With r2SCAN+rVV10, we obtain for one H2O molecule in amorphous phase of TiSi₂O₆ (at one cell's bottleneck, in a ring of 4 Ti, 6 Si and 10 O atoms, centred 2.05 Å from the nearest atom of the undisturbed glass, closest contact H to O 1.82 Å, at the transition state) (remark: a learned potential made the glass; a lower path may be missing) a Bader charge of the molecule of -0.01 e, a longest bond length in the molecule of 0.979 Å, a largest displacement of an atom of the glass of 0.59 Å and a strain energy of the glass of 0.78 eV.
With rev-vdW-DF2, we obtain for atomic H adsorbed on Ru(10-15) precovered with 1.8 dmbd per nm² (1.69 nm² cell, dmbd: 2,3-dimethylbutadiene) a shortest bond from adsorbate H to surface Ru of 1.87 Å.
With PBEsol (partly with r2SCAN force constants) + T-matrix and Boltzmann transport, we obtain for C on N's site in wurtzite AlN [P63mc] (charge +5, C relaxed off the site, like an interstitial beside a vacancy, no free-carrier scattering, 1e20 defects/cm³, averaged over directions) (remark: the same calculation in r2SCAN missed its lab check on dopants that give free carriers) a lattice thermal conductivity at 300 K (with only the defect's mass change) of 312 W/(m K).
With r2SCAN+rVV10, we obtain for clean InP(110) with adsorbed BF₃ (coverage 0.68 per nm², intact) a net Bader charge on the adsorbate of -0.37 e and a vacuum level shift on adsorption of 0.35 eV.